Computed values

When an O atom (bonded to 2 Ga and 2 Zn; to 2 Ga and 1 Zn without the defect; 3.68 Å from the defect) at interstitial H (charge -1; as a hydroxyl; nearest metals Ga at 2.4 Å, Zn at 2.5 Å, Zn at 2.6 Å, In at 2.7 Å and In at 2.8 Å) in a-InGaZnO4 model prepared by cooling at 3 K/ps is calculated with HSE06 on r²SCAN geometries (remark: such values missed their lab check; a learned potential made the glass; metals trap two of the electrons, and in HSE06 such forms are almost never as stable as charge +1; includes a lasting rearrangement of the glass), the ¹⁷O QCC (C_Q) is 3.08 MHz.